DFT results

Formula; Symmetry; Functional; Electronic density of states near the Fermi level (within about 0.4 eV) [states/eV per atom]
Ca2RhPt3; R-3m; DFT (r2SCAN); 0.485